First-principles data

1. TiN(100) with O on N sites, 2.8 per nm², starting from the bare surface, recoil ejection of TiO from the surface, one trajectory at a recoil energy of 11.07 eV, collective outward-normal kick to TiO including bridging ligands, 3 Ti-N, 1 Ti-O and 4 O-Ti surface bonds, Ti 0.22 Å below the highest atom, 0.71 nm² cell, 0 K: r2SCAN molecular dynamics maximum restoring force on TiO 4.59 eV/Å, TiO rise at max. force 1.39 Å, angle of departure from the surface normal as the recoiling TiO comes clear 14 deg, surface-parallel component of the TiO translational energy at escape 0.06 eV, internal kinetic energy of TiO at the moment of escape 0.36 eV, instantaneous kinetic energy of the substrate atoms as the TiO breaks clear 0.68 eV